Simulation summary

| formula | space group | method | remark | result |
|---|---|---|---|---|
| Si3O6At | C2/m | G0W0 with the Bethe-Salpeter equation (from r2SCAN) | - | calculated optical band gap (G0W0-BSE) 1.68 eV; lowest zero-momentum exciton energy E<sub>X</sub> (G0W0/BSE) 1.69 eV; binding energy E<sub>b</sub> of the lowest singlet exciton (G₀W₀ bands) 2.47 eV |
| Zn<sub>2</sub>AsN<sub>3</sub> | Cmc2<sub>1</sub> | G0W0 with the Wannier-Mott model (from r2SCAN) | estimated for the indirect exciton, with the direct one at 3.21 eV, and with the binding by the Wannier-Mott model | calculated optical band gap (G0W0-BSE) 3.09 eV |
| S<sub>2</sub>AsCl<sub>3</sub> | P-1 | G0W0 with the Bethe-Salpeter equation (from r2SCAN) | - | calculated optical band gap (G0W0-BSE) 0.86 eV; lowest zero-momentum exciton energy E<sub>X</sub> (G0W0/BSE) 0.90 eV; calculated exciton binding energy included in the optical gap 1.77 eV |
| MgK<sub>2</sub>H<sub>4</sub> | I4/mmm | G0W0 with the Bethe-Salpeter equation (from r2SCAN) | estimated for the indirect exciton, with the direct one at 5.69 eV | calculated optical band gap (G0W0-BSE) 5.23 eV |